DFT results

| crystal | space group | system | method | remark | result |
|---|---|---|---|---|---|
| cubic Y2O3 | Ia-3 | Al on Y's site next to a vacancy of O, charge +1, spin 1/2, on the Y site with 6 O at a mean 2.28 Å, about C1 symmetry | PBEsol on HSE06 geometries | - | net spin on all the Al atoms 0.03 electrons; net spin on all the O atoms 0.31 electrons; net spin on all the Y atoms 0.66 electrons |
| sapphire (alumina) | - | Mg_Al–Ca_Al center, spin-1/2 center with charge -1 and roughly C1 symmetry | r²SCAN on HSE06 geometries | - | net spin on all the Al atoms -0.01 electrons; net spin on all the Ca atoms 0.02 electrons; net spin on all the Mg atoms 0.00 electrons; net spin on all the O atoms 0.99 electrons |
| aluminum nitride | - | Ca_Al–Ca_Al center, spin-1/2 center with charge -1, near-Cs symmetry | PBEsol on HSE06 geometries | - | net spin on all the Al atoms 0.01 electrons; net spin on all the Ca atoms 0.05 electrons; net spin on all the N atoms 0.94 electrons |
| rutile titanium dioxide | P42/mnm, no. 136 | H_i–Al_Ti center, spin-1/2 center with charge -1 and roughly C1 symmetry | r²SCAN on HSE06 geometries | - | net spin on all the Al atoms 0.00 electrons; net spin on all the H atoms 0.00 electrons; net spin on all the O atoms 0.01 electrons; net spin on all the Ti atoms 0.99 electrons |
| rutile germanium dioxide | - | N_O–Al_Ge center, spin-1/2 center with charge +1 and roughly C1 symmetry | HSE06 | this charge is never the stable one | net spin on all the Al atoms 0.00 electrons; net spin on all the Ge atoms 0.01 electrons; net spin on all the N atoms 0.79 electrons; net spin on all the O atoms 0.20 electrons |
| ordered Hf0.5Zr0.5O2 | Pc, no. 7 | Y_Hf–Al_Zr center, polar orthorhombic, layer-by-layer Hf/Zr ordering on (001), defect charge -1, total spin 1/2, defect point group ≈ C1 | r²SCAN on HSE06 geometries | this charge is never the stable one | net spin on all the Al atoms -0.01 electrons; net spin on all the Hf atoms -0.01 electrons; net spin on all the O atoms 1.03 electrons; net spin on all the Y atoms 0.00 electrons; net spin on all the Zr atoms -0.01 electrons |
| m-hafnium oxide | - | Ta_Hf–Al_Hf center, spin-1/2 center with charge -1 and roughly C1 symmetry | PBEsol on HSE06 geometries | - | net spin on all the Al atoms 0.00 electrons; net spin on all the Hf atoms 0.18 electrons; net spin on all the O atoms 0.29 electrons; net spin on all the Ta atoms 0.53 electrons |